PtNiRuV (Pmmm, #47) / MACE-MPA-0 (machine-learned potential) / bulk modulus B 246 GPa
Co4TaCa2Si3 (P-4m2, #115) / GGA-PBEsol / bulk modulus B 134 GPa
Au3Cr (I4/mmm, #139) / LDA / bulk modulus B 181 GPa
CuPd6Nb (Amm2, #38) / PET-OMat-S (machine-learned potential) / bulk modulus B 165 GPa
μ-phase Ni6Ta7 / r²SCAN / bulk modulus B 231 GPa
Ir2YGe2 (P4/nmm, #129) / GGA-PBEsol / bulk modulus B 177 GPa
Al2BP2As (I-4m2) / PET-OMat-S (machine-learned potential) / bulk modulus B 93 GPa
CrNaS2 (P-3m1, #164) / HSE / bulk modulus B 65 GPa